Calculated properties

ωB97M-V/SMD//B3LYP-D4 predicts that the second activated complex formed as H₃PO₄ splits the tungsten–oxygen bond of WO₂(OH)-OWO₂OH (a cluster mimicking WO₃) in aqueous solution (4 further explicit waters, etchant at 1 mol/L, a path on which the metal first binds the new group; at this point: H transfer) has a Wiberg bond index of the W–O bond to the leaving group of 0.69, a net atomic charge of the tungsten centre from intrinsic atomic orbitals of 2.07 e and a q_IAO(leaving O) of -0.83 e.